formula	symmetry	system	method	remark	result
Mg3Au12In	P4/mmm	Ga substituting for Au (site 4 of 5), 1 in 24	GGA-PBEsol	doubtful	substitution energy 0.14 eV
BaMg$_2$PtAu (1 0 0)	I4mm	film 4.4 angstroms in thickness	GGA-PBEsol	doubtful	density of states within about 0.2 eV of the Fermi level 0.622 states/eV per atom
Ba2SrCaS4	P2/m	-	HSE	-	lattice constant a 7.512 Å; lattice constant b 4.338 Å; lattice constant c 7.540 Å; β of the conventional cell 109.4 °
ordered GaSe$_{0.5}$S$_{0.5}$	R3m	point defect Cl$_{Se}$, 1 of 7 replaced	rev-vdW-DF2	doubtful	net spin moment of the cell 0.424 μB; largest spin moment on one atom 0.012 μB
LaY2AlC	P2/m	-	HSE	-	density of states within about 0.4 eV of the Fermi level 0.309 states/eV per atom
Cu$_3$AgCd$_2$Ge$_2$Se$_4$Te$_4$	P1	-	HSE	-	formation energy -0.36 eV per atom
Ge$_6$Si$_5$C	Pmm2	point defect Al$_{Si}$ (site 2 of 5), 1 of 20 replaced	r²SCAN	-	substitution energy -0.42 eV
CuZnTe$_2$ (11$\bar{2}$0)	P3m1	film 4.1 angstroms in thickness	r2SCAN+rVV10	-	work function 5.47 eV